Simulation summary

r2SCAN+rVV10 gives C10H6Cl6HgN2 in #117 a mean Bader charge (Hg) of 0.98 e, a mean Bader charge (C) of 0.28 e, a mean Bader charge (N) of -1.29 e, a mean Bader charge (H) of 0.14 e and a mean Bader charge (Cl) of -0.34 e. r²SCAN predicts that VRhPdZn in P4mm has a volume of 13.8 Å³ per atom.